Simulation summary

LaAu3F12 (space group R-3c), (10-11) surface, ending in F over F and F, from the bulk band edges | r²SCAN | ionization energy: 9.27 eV
cesium gadolinium sulfide CsGdS2 (space group R-3m, no. 166), (10-14) surface plane, outermost layer S, subsurface CsGd, from the bulk band edges | r²SCAN+rVV10 | ionization energy: 4.64 eV
CoB4O7(001) surface (space group Cmcm, no. 63), outermost layer half a layer of O, subsurface half a layer of B, half a layer of O and CoB2O3, from the bulk band edges | HSE06 | ionization energy: 7.50 eV
Ag2Ga2Se3S(001) surface (space group C2, no. 5), outermost layer Ag, subsurface Se, from the bulk band edges | HSE06 | ionization energy: 5.92 eV
BiSb3Te6(0001) surface (space group R3m, no. 160), outermost layer Te, subsurface Sb, Te, Sb, Te, Te and Sb, from the bulk band edges | r²SCAN+rVV10 | ionization energy: 4.74 eV
barium zinc arsenide Ba2ZnAs2 (space group Ibam, no. 72), (010) surface plane, outermost layer Ba, subsurface As, from the bulk band edges | r²SCAN+rVV10 | ionization energy: 2.83 eV
Nb2Te3O11(011) surface (space group P21212, no. 18), outermost layer O (out of TeO2), subsurface O, O, Te, O, TeO (out of TeO2) and O, from the bulk band edges | HSE06 | ionization energy: 7.95 eV
zinc vanadium oxide Zn4V2O9 (space group P21, no. 4), (001) surface plane, outermost layer 2 O (out of 3 O), subsurface O, V, half a layer of V, O, ZnO, O (out of 3 O) and 2 O, from the bulk band edges | r²SCAN | ionization energy: 9.04 eV
strontium zinc fluoride Sr2ZnF6 (space group Cmce, no. 64), (112) surface plane, outermost layer SrF (out of SrF2), subsurface F, ZnF2, F, SrF2 and F, from the bulk band edges | HSE06 | ionization energy: 8.52 eV
magnesium mercury zinc selenide MgHgZn2Se4 (space group I-42m, no. 121), (102) surface plane, outermost layer MgHgZn2Se4, subsurface MgHgZn2Se4, from the bulk band edges | r²SCAN+rVV10 | ionization energy: 5.97 eV
AgInTeSe(110) surface (space group I212121, no. 24), outermost layer AgInTe2, subsurface AgInSe2, from the bulk band edges | r²SCAN+rVV10 | ionization energy: 5.38 eV
lithium gallium bromide LiGaBr4 (space group P21/c, no. 14), (010) surface plane, outermost layer 2 Br (out of GaBr3), subsurface GaBr (out of GaBr3), Br, Li, Li, Br and GaBr3, from the bulk band edges | HSE06 | ionization energy: 8.04 eV
silver vanadium fluoride Ag6VF12 (space group R-3, no. 148), (11-20) surface plane, outermost layer Ag, subsurface F and AgF, from the bulk band edges | r²SCAN | ionization energy: 6.27 eV
intermetallic La3Au3Bi4(110) surface (space group I-43d, no. 220), outermost layer LaAu, subsurface Bi, from the bulk band edges | HSE06 | ionization energy: 4.09 eV
BaMn(PO4)F2 (space group P21/c), (001) surface, ending in O over O (out of BaPO), F, BaP (out of BaPO) and O, from the bulk band edges | HSE06 | ionization energy: 8.28 eV
low-temperature tetragonal La2NiO4(112) surface, outermost layer O, subsurface half a layer of O and LaO, from the bulk band edges | HSE06 | ionization energy: 4.72 eV